{"formula": "epsilon-titanium dihydride", "sg": "I4/mmm", "xc": "RPBE", "(ρλ)_ab [10⁻¹⁶ Ω m²]": 15.95, "ρλ along the c-axis [10⁻¹⁶ Ω m²]": 14.37}
{"formula": "Sc2PC2", "sg": "I4/mmm", "xc": "PBEsol", "(ρλ)_ab [10⁻¹⁶ Ω m²]": 17.68, "ρλ along the c-axis [10⁻¹⁶ Ω m²]": 11.59, "ν_VRH": 0.208, "polycrystalline longitudinal sound velocity [km s⁻¹]": 8.841, "polycrystalline shear wave velocity [km s⁻¹]": 5.367, "θD^el [K]": 762.7}
{"formula": "B2 YZn", "sg": "Pm-3m", "case": "-1% biaxial strain in the (001) plane", "xc": "r²SCAN", "(ρλ)_ab [10⁻¹⁶ Ω m²]": 11.53, "ρλ along the c-axis [10⁻¹⁶ Ω m²]": 10.88, "E_strained − E_unstrained [meV per atom]": 1.491, "average of the two in-plane principal stresses (tension taken as positive) [GPa]": -1.033}
{"formula": "NiRuSi4", "sg": "P4/mmm", "xc": "PBEsol", "(ρλ)_ab [10⁻¹⁶ Ω m²]": 11.24, "ρλ along the c-axis [10⁻¹⁶ Ω m²]": 19.50, "ν_VRH": 0.368, "polycrystalline longitudinal sound velocity [km s⁻¹]": 6.584, "polycrystalline shear wave velocity [km s⁻¹]": 3.010, "θD^el [K]": 420.4}
{"formula": "rock salt titanium monocarbide", "case": "+2.4% biaxial strain in (001), no Poisson relaxation", "xc": "PBEsol", "(ρλ)_ab [10⁻¹⁶ Ω m²]": 24.05, "ρλ along the c-axis [10⁻¹⁶ Ω m²]": 25.57, "E_strained − E_unstrained [meV per atom]": 22.19, "average of the two in-plane principal stresses (tension taken as positive) [GPa]": 14.08}
{"formula": "VNb2CN2", "sg": "P-6m2", "xc": "PBEsol", "(ρλ)_ab [10⁻¹⁶ Ω m²]": 10.66, "ρλ along the c-axis [10⁻¹⁶ Ω m²]": 58.06, "ν_VRH": 0.245, "polycrystalline longitudinal sound velocity [km s⁻¹]": 8.740, "polycrystalline shear wave velocity [km s⁻¹]": 5.080, "θD^el [K]": 775.7}
{"formula": "lutetium dicarbide", "sg": "I4/mmm", "case": "at the lattice parameters of YC2", "xc": "PBEsol", "(ρλ)_ab [10⁻¹⁶ Ω m²]": 11.58, "ρλ along the c-axis [10⁻¹⁶ Ω m²]": 8.112}
{"formula": "AlB2-type magnesium diboride", "case": "uniaxial strain ∥ [0001]: +0.8%", "xc": "PBEsol", "(ρλ)_ab [10⁻¹⁶ Ω m²]": 8.293, "ρλ along the c-axis [10⁻¹⁶ Ω m²]": 10.85, "E_strained − E_unstrained [meV per atom]": 0.588, "uniaxial stress σ (positive in tension) [GPa]": 2.062}
{"formula": "TaSiGe2", "sg": "R-3m", "xc": "r²SCAN", "(ρλ)_ab [10⁻¹⁶ Ω m²]": 12.75, "ρλ along the c-axis [10⁻¹⁶ Ω m²]": 12.14}
{"formula": "fluorite-type NbH2", "sg": "Fm-3m", "case": "+2.4% uniaxial strain along [001]", "xc": "r²SCAN", "(ρλ)_ab [10⁻¹⁶ Ω m²]": 8.644, "ρλ along the c-axis [10⁻¹⁶ Ω m²]": 7.418, "E_strained − E_unstrained [meV per atom]": 2.666, "uniaxial stress σ (positive in tension) [GPa]": 4.568}
{"formula": "γ-titanium monoaluminide", "case": "15 GPa", "xc": "vdW-DF-cx", "(ρλ)_ab [10⁻¹⁶ Ω m²]": 7.293, "ρλ along the c-axis [10⁻¹⁶ Ω m²]": 9.574}
{"formula": "tetragonal lanthanum carbide", "case": "(001) in-plane biaxial strain of +1%", "xc": "r²SCAN", "(ρλ)_ab [10⁻¹⁶ Ω m²]": 15.27, "ρλ along the c-axis [10⁻¹⁶ Ω m²]": 9.748}
{"formula": "AlCuCoNb", "sg": "P4mm", "xc": "PW91", "(ρλ)_ab [10⁻¹⁶ Ω m²]": 8.822, "ρλ along the c-axis [10⁻¹⁶ Ω m²]": 26.82}
{"formula": "TiWN", "sg": "I41md", "xc": "r²SCAN", "(ρλ)_ab [10⁻¹⁶ Ω m²]": 13.66, "ρλ along the c-axis [10⁻¹⁶ Ω m²]": 15.75, "ν_VRH": 0.290, "polycrystalline longitudinal sound velocity [km s⁻¹]": 6.325, "polycrystalline shear wave velocity [km s⁻¹]": 3.437, "θD^el [K]": 500.2}
{"formula": "RhPt", "sg": "I41/amd", "xc": "r²SCAN", "(ρλ)_ab [10⁻¹⁶ Ω m²]": 3.734, "ρλ along the c-axis [10⁻¹⁶ Ω m²]": 4.689}
{"formula": "AlNbCN", "sg": "P3m1", "xc": "r²SCAN", "(ρλ)_ab [10⁻¹⁶ Ω m²]": 11.54, "ρλ along the c-axis [10⁻¹⁶ Ω m²]": 18.59}
{"formula": "body-centered tetragonal indium metal", "case": "1 GPa", "xc": "AM05", "(ρλ)_ab [10⁻¹⁶ Ω m²]": 6.529, "ρλ along the c-axis [10⁻¹⁶ Ω m²]": 7.360}
{"formula": "B2 RuSc", "sg": "Pm-3m", "case": "(001) in-plane biaxial strain of -0.5%", "xc": "LDA", "(ρλ)_ab [10⁻¹⁶ Ω m²]": 6.164, "ρλ along the c-axis [10⁻¹⁶ Ω m²]": 6.195, "E_strained − E_unstrained [meV per atom]": 0.753, "average of the two in-plane principal stresses (tension taken as positive) [GPa]": -1.466}
{"formula": "metallic lithium", "sg": "Im-3m", "case": "(001) in-plane biaxial strain of -1.5%", "xc": "PBEsol", "(ρλ)_ab [10⁻¹⁶ Ω m²]": 9.388, "ρλ along the c-axis [10⁻¹⁶ Ω m²]": 9.424, "E_strained − E_unstrained [meV per atom]": -0.139, "average of the two in-plane principal stresses (tension taken as positive) [GPa]": -0.075}
{"formula": "hexagonal close-packed lutecium", "xc": "LDA", "(ρλ)_ab [10⁻¹⁶ Ω m²]": 13.22, "ρλ along the c-axis [10⁻¹⁶ Ω m²]": 5.870}
{"formula": "hexagonal close-packed rhenium", "case": "(0001) in-plane biaxial strain of -1.2%", "xc": "PBEsol", "(ρλ)_ab [10⁻¹⁶ Ω m²]": 6.753, "ρλ along the c-axis [10⁻¹⁶ Ω m²]": 4.361, "E_strained − E_unstrained [meV per atom]": 11.04, "average of the two in-plane principal stresses (tension taken as positive) [GPa]": -10.52}
{"formula": "AuHf2", "sg": "I4/mmm", "case": "(001) in-plane biaxial strain of +1.6%", "xc": "PBEsol", "(ρλ)_ab [10⁻¹⁶ Ω m²]": 19.52, "ρλ along the c-axis [10⁻¹⁶ Ω m²]": 23.72, "E_strained − E_unstrained [meV per atom]": 4.534, "average of the two in-plane principal stresses (tension taken as positive) [GPa]": 2.176}
{"formula": "body-centered cubic vanadium metal", "case": "uniaxial strain ∥ [001]: +1.5%", "xc": "PBE", "(ρλ)_ab [10⁻¹⁶ Ω m²]": 3.493, "ρλ along the c-axis [10⁻¹⁶ Ω m²]": 3.547, "E_strained − E_unstrained [meV per atom]": 1.149, "uniaxial stress σ (positive in tension) [GPa]": 2.146}
{"formula": "hcp yttrium", "sg": "P63/mmc", "xc": "r²SCAN", "(ρλ)_ab [10⁻¹⁶ Ω m²]": 16.36, "ρλ along the c-axis [10⁻¹⁶ Ω m²]": 6.381}
{"formula": "B2 ruthenium monoaluminide", "case": "(111) in-plane biaxial strain of -2.25%", "xc": "PBEsol", "(ρλ)_ab [10⁻¹⁶ Ω m²]": 5.347, "ρλ along the c-axis [10⁻¹⁶ Ω m²]": 5.558, "E_strained − E_unstrained [meV per atom]": 19.29, "average of the two in-plane principal stresses (tension taken as positive) [GPa]": -10.76}
{"formula": "PtTe", "sg": "P-6m2", "case": "at the lattice parameters of ZrTe", "xc": "PBEsol", "(ρλ)_ab [10⁻¹⁶ Ω m²]": 10.87, "ρλ along the c-axis [10⁻¹⁶ Ω m²]": 7.941}
{"formula": "NbRuRhCu", "sg": "P4mm", "case": "on the lattice of NbRuRhAl", "xc": "r²SCAN", "(ρλ)_ab [10⁻¹⁶ Ω m²]": 10.85, "ρλ along the c-axis [10⁻¹⁶ Ω m²]": 33.85}
{"formula": "VTaCN", "sg": "P-6m2", "xc": "PBEsol", "(ρλ)_ab [10⁻¹⁶ Ω m²]": 18.14, "ρλ along the c-axis [10⁻¹⁶ Ω m²]": 4.630}
{"formula": "tr3-calcium disilicide", "xc": "PBEsol", "(ρλ)_ab [10⁻¹⁶ Ω m²]": 38.92, "ρλ along the c-axis [10⁻¹⁶ Ω m²]": 34.39}
{"formula": "face-centered cubic iridium", "case": "+3.6% [001] uniaxial strain, lateral dimensions fixed", "xc": "PBEsol", "(ρλ)_ab [10⁻¹⁶ Ω m²]": 3.874, "ρλ along the c-axis [10⁻¹⁶ Ω m²]": 3.587, "E_strained − E_unstrained [meV per atom]": 34.66, "uniaxial stress σ (positive in tension) [GPa]": 20.84}
{"formula": "AgZr2", "sg": "I4/mmm", "case": "(001) in-plane biaxial strain of +1.5%", "xc": "PBEsol", "(ρλ)_ab [10⁻¹⁶ Ω m²]": 16.65, "ρλ along the c-axis [10⁻¹⁶ Ω m²]": 14.94, "E_strained − E_unstrained [meV per atom]": 1.814, "average of the two in-plane principal stresses (tension taken as positive) [GPa]": 1.169}
{"formula": "Al3Ag", "sg": "I4/mmm", "xc": "PBEsol", "(ρλ)_ab [10⁻¹⁶ Ω m²]": 6.477, "ρλ along the c-axis [10⁻¹⁶ Ω m²]": 7.268}